Simulation summary

F/CoSi2(111) adlayer system with atomic F on the Si termination, slab cell with a surface area of 1.12 nm² by rev-vdW-DF2 (remark: the surface itself rearranges; lies above a mixture of thinner and denser layers in rev-vdW-DF2; the thin slab's top layer has slid) → surface work function at 9.0 adsorbates/nm² 6.95 eV, q_Bader per adsorbate (average, 9.0 nm⁻²) -0.84 e, surface work function at 9.9 adsorbates/nm² 6.90 eV, q_Bader per adsorbate (average, 9.9 nm⁻²) -0.84 e, surface work function at 11.7 adsorbates/nm² 6.96 eV, q_Bader per adsorbate (average, 11.7 nm⁻²) -0.83 e
pseudomorphic Ir on Ta(100), 1 monolayer by r2SCAN+rVV10 → electronic work function (EWF) 4.49 eV, min. distance, first deposited layer to substrate tantalum atoms 2.62 Å, first-layer Bader charge per atom -1.19 e, absolute Hirshfeld spin moment per atom of the top layer 0.00 μB, top-layer d-band centroid relative to the Fermi energy -2.05 eV
adlayer of cymene on Ru(10-11), 1.59 nm² cell, cymene: p-cymene by rev-vdW-DF2 (remark: at best metastable in rev-vdW-DF2; a forced packing, past saturation) → surface work function at 3.2 adsorbates/nm² 3.38 eV, q_Bader per adsorbate (average, 3.2 nm⁻²) -0.62 e, surface work function at 3.8 adsorbates/nm² 3.30 eV, q_Bader per adsorbate (average, 3.8 nm⁻²) -0.59 e
adlayer of TaCp on Si-terminated TaSi2(10-12), slab cell with a surface area of 1.53 nm² by rev-vdW-DF2 (remark: the surface itself rearranges; a forced packing, past saturation) → surface work function at 4.6 adsorbates/nm² 3.57 eV, q_Bader per adsorbate (average, 4.6 nm⁻²) 0.41 e, surface work function at 5.2 adsorbates/nm² 3.28 eV, q_Bader per adsorbate (average, 5.2 nm⁻²) 0.37 e
H-covered Al(110) at a coverage of 13.3 H atoms/nm², starting from the clean surface, 0.90 nm² slab cell by RPBE//r2SCAN+rVV10 (remark: a rebuilt layer, which a real surface needn't reach; r2SCAN+rVV10 missed its lab check on level shifts) → electronic work function 4.41 eV, work function change upon surface modification 0.38 eV
(CH3)3CN overlayer on tetragonal MoSi2(110) (mixed Mo/Si termination), slab cell with a surface area of 1.25 nm² by rev-vdW-DF2 → surface work function at 3.2 adsorbates/nm² 3.12 eV, q_Bader per adsorbate (average, 3.2 nm⁻²) -1.41 e
CO adsorbed on Mo(111), slab cell with a surface area of 1.2 nm² by rev-vdW-DF2 (remark: the surface itself rearranges) → surface work function at 19.1 adsorbates/nm² 5.85 eV, q_Bader per adsorbate (average, 19.1 nm⁻²) -0.66 e
an adlayer of SiF on Ir(211), 1.09 nm² cell by rev-vdW-DF2 → surface work function at 11.0 adsorbates/nm² 6.32 eV, q_Bader per adsorbate (average, 11.0 nm⁻²) 0.94 e
NbP (I41md), free-standing 0.93 nm diameter [110] nanowire, 20 atoms per repeat, as Nb10P10 by DFT (r2SCAN) (remark: this method missed its lab check on elements' work functions; partly reconstructed from the ideal cut; magnetic here, unlike the bulk, perhaps spuriously) → workfunction ϕ 4.05 eV
N(CH3)2 adlayer on the Ru/Si-terminated RuSi(110) surface (CsCl structure), slab cell with a surface area of 0.97 nm² by rev-vdW-DF2 (remark: the surface itself rearranges; a forced packing, past saturation) → surface work function at 7.2 adsorbates/nm² 3.33 eV, q_Bader per adsorbate (average, 7.2 nm⁻²) -0.71 e
Ti adatom on freestanding O-doped divacancy graphene with 4 O atoms substituted at the vacancy edge, landing site, 70 atoms in the sheet supercell by r2SCAN+rVV10 → work function of the face carrying the atom 3.32 eV
(112) facet of tetragonal WSi2, Si-terminated, with adsorbed CH3, slab cell with a surface area of 1.24 nm² by rev-vdW-DF2 → surface work function at 0.8 adsorbates/nm² 4.46 eV, q_Bader per adsorbate (average, 0.8 nm⁻²) -0.63 e, surface work function at 3.2 adsorbates/nm² 4.16 eV, q_Bader per adsorbate (average, 3.2 nm⁻²) -0.64 e, surface work function at 4.8 adsorbates/nm² 4.12 eV, q_Bader per adsorbate (average, 4.8 nm⁻²) -0.65 e
an adlayer of AlF on Al-terminated Al3Ti(110), 1.4 nm² cell by rev-vdW-DF2 (remark: at best metastable in rev-vdW-DF2) → surface work function at 10.7 adsorbates/nm² 4.46 eV, surface work function at 12.9 adsorbates/nm² 5.90 eV
initially bare Cu(110), after adsorbing 5.6 N per nm², 0.72 nm² cell by rev-vdW-DF2//r2SCAN+rVV10 (remark: a rebuilt layer, which a real surface needn't reach; r2SCAN+rVV10 missed its lab check on level shifts) → electronic work function 5.33 eV, work function change upon surface modification 0.60 eV
IrSi(011) (axes b < a < c), Si-terminated, with an atomic I adlayer, slab cell with a surface area of 1.57 nm² by rev-vdW-DF2 → surface work function at 5.1 adsorbates/nm² 5.05 eV, q_Bader per adsorbate (average, 5.1 nm⁻²) -0.26 e, surface work function at 6.4 adsorbates/nm² 5.01 eV, q_Bader per adsorbate (average, 6.4 nm⁻²) -0.25 e, surface work function at 7.6 adsorbates/nm² 4.92 eV, q_Bader per adsorbate (average, 7.6 nm⁻²) -0.22 e
metallic silver (Ag) (Fm-3m), suspended 1.32 nm diameter [110]-oriented nanowire, 23 atoms in one repeat length by PBEsol on rescaled r2SCAN geometries (remark: this method missed its lab check on elements' work functions) → workfunction ϕ 4.42 eV
Si-terminated Mo3Si(110) with an adlayer of OH, slab cell with a surface area of 1.35 nm² by rev-vdW-DF2 → surface work function at 0.7 adsorbates/nm² 4.78 eV, q_Bader per adsorbate (average, 0.7 nm⁻²) -0.81 e, surface work function at 8.9 adsorbates/nm² 4.47 eV, q_Bader per adsorbate (average, 8.9 nm⁻²) -0.75 e
atomic Cl adlayer on Al/Ir-terminated IrAl(110), slab cell with a surface area of 1.02 nm² by rev-vdW-DF2 → surface work function at 5.9 adsorbates/nm² 5.52 eV, q_Bader per adsorbate (average, 5.9 nm⁻²) -0.63 e, surface work function at 6.8 adsorbates/nm² 5.52 eV, q_Bader per adsorbate (average, 6.8 nm⁻²) -0.64 e, surface work function at 7.8 adsorbates/nm² 5.58 eV, q_Bader per adsorbate (average, 7.8 nm⁻²) -0.65 e
one W atom on free-standing monolayer 1H-TaS2 with two S vacancies, one in each face and as close as they can be, where it lands, in a periodic sheet of 46 atoms by rev-vdW-DF2 → work function of the face carrying the atom 5.72 eV
an adlayer of Cp on Si-terminated NbSi2(10-12), 2.05 nm² cell by rev-vdW-DF2 → surface work function at 2.0 adsorbates/nm² 4.17 eV, q_Bader per adsorbate (average, 2.0 nm⁻²) -0.64 e, surface work function at 2.4 adsorbates/nm² 4.12 eV, q_Bader per adsorbate (average, 2.4 nm⁻²) -0.64 e, surface work function at 3.4 adsorbates/nm² 4.00 eV, q_Bader per adsorbate (average, 3.4 nm⁻²) -0.64 e
elemental rhodium (Rh) (Fm-3m), substrate-free layer, 1.33 nm thick, parallel to the (100) plane, 7 ML thick by PBEsol on rescaled r2SCAN geometries (remark: this method missed its lab check on elements' work functions) → workfunction ϕ 5.20 eV
titanium(III) nitride (TiN) (Fm-3m), substrate-free layer, 0.45 nm thick, parallel to the (110) plane, 3 ML thick by RPBE on rescaled r2SCAN geometries (remark: this method missed its lab check on elements' work functions) → workfunction ϕ 3.02 eV
pseudomorphic Ta/Al(110), 3 ML by r2SCAN+rVV10 → electronic work function (EWF) 3.98 eV, min. distance, first deposited layer to substrate aluminum atoms 2.80 Å, absolute Hirshfeld spin moment per atom of the top layer 0.43 μB, top-layer d-band centroid relative to the Fermi energy 0.93 eV
pseudomorphic Ta/Mo(100), 1-ML overlayer by r2SCAN+rVV10 (remark: the slab's magnetism may be an artefact) → electronic work function (EWF) 4.22 eV, min. distance, first deposited layer to substrate molybdenum atoms 2.69 Å, first-layer Bader charge per atom 0.26 e, absolute Hirshfeld spin moment per atom of the top layer 0.07 μB, top-layer d-band centroid relative to the Fermi energy 0.68 eV
osmium (Os) (P63/mmc), suspended 1.16 nm diameter [10-10]-oriented nanowire, 36 atoms in one repeat length by RPBE on rescaled r2SCAN geometries (remark: this method missed its lab check on elements' work functions) → workfunction ϕ 4.64 eV
CoAl (Pm-3m), free-standing 0.85 nm diameter [110] nanowire, 20 atoms per repeat, as Al10Co10 by DFT-PBEsol (remark: this method missed its lab check on elements' work functions) → workfunction ϕ 4.37 eV
CH3CH(CH3)O-covered Al-terminated γ-TiAl(110), slab cell with a surface area of 1.37 nm² by rev-vdW-DF2 → surface work function at 2.9 adsorbates/nm² 3.07 eV, q_Bader per adsorbate (average, 2.9 nm⁻²) -1.00 e, surface work function at 3.7 adsorbates/nm² 2.90 eV, q_Bader per adsorbate (average, 3.7 nm⁻²) -0.99 e, surface work function at 4.4 adsorbates/nm² 2.83 eV, q_Bader per adsorbate (average, 4.4 nm⁻²) -0.98 e
pseudomorphic V/Ni(100), 1-ML overlayer by r2SCAN+rVV10 → electronic work function (EWF) 5.24 eV, min. distance, first deposited layer to substrate nickel atoms 2.53 Å, first-layer Bader charge per atom 0.38 e, absolute Hirshfeld spin moment per atom of the top layer 0.02 μB, top-layer d-band centroid relative to the Fermi energy 0.52 eV
N(CH3)3(ads) on Al3Sc(111), mixed Al–Sc termination, slab cell with a surface area of 1.16 nm² by rev-vdW-DF2 → surface work function at 0.9 adsorbates/nm² 3.68 eV, q_Bader per adsorbate (average, 0.9 nm⁻²) -0.07 e, surface work function at 1.7 adsorbates/nm² 3.19 eV, q_Bader per adsorbate (average, 1.7 nm⁻²) -0.09 e, surface work function at 2.6 adsorbates/nm² 2.84 eV, q_Bader per adsorbate (average, 2.6 nm⁻²) -0.09 e
Ta grown pseudomorphically on the clean TaC(100) surface, 2 ML by r2SCAN+rVV10 → electronic work function (EWF) 4.40 eV, min. distance, first deposited layer to substrate carbon atoms 2.15 Å, first-layer Bader charge per atom 0.42 e, absolute Hirshfeld spin moment per atom of the top layer 0.00 μB, top-layer d-band centroid relative to the Fermi energy 0.92 eV
atomic Br adlayer on Hf/N-terminated HfN(100), slab cell with a surface area of 1.03 nm² by rev-vdW-DF2 (remark: the surface itself rearranges; at best metastable in rev-vdW-DF2; a forced packing, past saturation; the program warned about an electronic state) → surface work function at 10.7 adsorbates/nm² 5.54 eV, q_Bader per adsorbate (average, 10.7 nm⁻²) -0.49 e
pseudomorphic Co/Ir(110), 1-ML overlayer by r2SCAN+rVV10 → electronic work function (EWF) 4.55 eV, min. distance, first deposited layer to substrate iridium atoms 2.49 Å, first-layer Bader charge per atom 0.42 e, absolute Hirshfeld spin moment per atom of the top layer 2.15 μB, top-layer d-band centroid relative to the Fermi energy -1.70 eV